Calculated properties

L12 Pt3Pb [Pm-3m], on the lattice of Pt3Sn by r²SCAN -> DOS at the Fermi level 0.279 states/eV per atom, average Fermi velocity 3.129 10⁵ m/s
trigonal NbSn2S3Se3 [P3m1] by r2SCAN+rVV10 -> DOS at the Fermi level 0.276 states/eV per atom
monoclinic Pd2AuAg [C2/m] by r2SCAN+SOC -> DOS at the Fermi level 0.533 states/eV per atom, average Fermi velocity 5.278 10⁵ m/s
GaAlNP [Pmm2], -1% uniaxial strain along [100] by DFT-LDA -> DOS at the Fermi level 0.051 states/eV per atom
1T-TiSSe by r²SCAN -> DOS at the Fermi level 0.112 states/eV per atom
α-Ta2C [P-3m1], +1.2% biaxial strain in the (0001) plane by r²SCAN -> DOS at the Fermi level 0.227 states/eV per atom, average Fermi velocity 4.820 10⁵ m/s
trigonal Mn2PI [P3m1] by r²SCAN -> DOS at the Fermi level 0.215 states/eV per atom, average Fermi velocity 1.901 10⁵ m/s, maximum spin magnetic moment on a single atom 4.078 μB
hexagonal Ta2NbN3 [P-62m], under an applied pressure of 4 GPa by r²SCAN -> DOS at the Fermi level 0.101 states/eV per atom
TaSnSe4 [P2/m], +1.5% uniaxial strain along [001] by PBE+D3(BJ) -> DOS at the Fermi level 0.501 states/eV per atom, strain energy 1.638 meV atom⁻¹, applied uniaxial stress (σ > 0 for tension) 1.343 GPa
YAl2Si2 [P-3m1], at 4 GPa by GGA-PBE -> DOS at the Fermi level 0.319 states/eV per atom
cubic Sn3C5 [P-43m] by r²SCAN -> DOS at the Fermi level 0.115 states/eV per atom
cubic Hf3NbC4 [Pm-3m] by r²SCAN -> DOS at the Fermi level 0.189 states/eV per atom, VRH shear modulus G 207.1 GPa, VRH-averaged elastic modulus E 492.1 GPa, elastic constant C11 558.9 GPa, elastic constant C12 114.9 GPa, elastic constant C44 197.7 GPa
VS2 [P-3m1] by PBE+D3(BJ) -> DOS at the Fermi level 0.689 states/eV per atom, average Fermi velocity 3.533 10⁵ m/s
Cs2CuCl4 [I4/mmm] by GGA-PBE -> DOS at the Fermi level 0.360 states/eV per atom, spin polarization near the Fermi level 18.70 %, maximum spin magnetic moment on a single atom 0.336 μB
MgNi2In [Fm-3m], on the lattice of MgAg2In by DFT-LDA -> DOS at the Fermi level 0.709 states/eV per atom, average Fermi velocity 5.338 10⁵ m/s
Ni2GeSi [P21/m], at 4 GPa by GGA-PBE -> DOS at the Fermi level 0.257 states/eV per atom